formula; system; functional; remark; result
amorphous InGaZnO₄ with a low mass density of 5.24 g cm⁻³; O atom (bonded to 2 In and 1 Zn at 1.90 to 2.09 Å), quenched, defect-free, sample ID 3; r2SCAN with semicore states; "such values missed their lab check; a learned potential made the glass"; ¹⁷O quadrupolar coupling constant C_Q 3.91 MHz
clean (001) surface of monoclinic HfO₂; ordered monolayer of the carboxylic acid C3H6O2 (R-COOH → RCOO* + H*, R = ethyl, H* on a surface anion), 3.79 molecules/nm², 1 per cell; r2SCAN+rVV10 on rev-vdW-DF2 geometries; "not checked against measurements; includes a rearrangement of the surface"; monolayer formation energy per molecule from the uncoated substrate and the vapor (negative values favorable) -2.79 eV